An O atom (bonded to 2 In, 1 Ga and 1 Zn at 1.88 to 2.45 Å) in amorphous InGaZnO4 of low density (4.75 g/cm³) (defect-free, quenched sample 6) was studied in r²SCAN with semicore states (remark: such values missed their lab check; a learned potential made the glass), where its ¹⁷O quadrupole coupling constant (C_Q) equals -4.34 MHz.